Computed values

## parallel bilayer of CdI2-type PbCl2 in AbC AbC stacking, stacking order: bottom → top, anions: uppercase
DFT (LDA) results
remark: not checked against measurements
vdW gap d_vdW (atomic plane to atomic plane): 2.559 Å
interlayer shear frequency ω_S in the rigid-layer model: 17.4 cm^-1
interlayer breathing mode frequency in the rigid-layer approximation: 26.7 cm^-1